DFT results

[HSE06] TiCoGe2 in P4/nmm, neutral germanium vacancy defect (Vac(Ge)) (4-fold site), 32-atom cell: electronic density of states near the Fermi level (within about 0.4 eV) = 0.385 states/eV per atom